Ba3CuPaS6 (Cc)
functional: r2SCAN+rVV10
barium 5p occupation number per atom: 6.0
occupied Ba 5p band center relative to the valence band maximum: -12.40 eV
copper 3d occupation number per atom: 9.8
occupied Cu 3d band center relative to the valence band maximum: -1.43 eV
protactinium 6d occupation number per atom: 2.9
protactinium 5f occupation number per atom: 1.7

TlMnIO6 (No. 149)
functional: DFT-r2SCAN
thallium 6s occupation number per atom: 1.9
occupied Tl 6s band center relative to the valence band maximum: -2.16 eV
thallium 6p occupation number per atom: 0.4
occupied Tl 6p band center relative to the valence band maximum: -3.34 eV
manganese 3d occupation number per atom: 4.8
occupied Mn 3d band center relative to the valence band maximum: -3.34 eV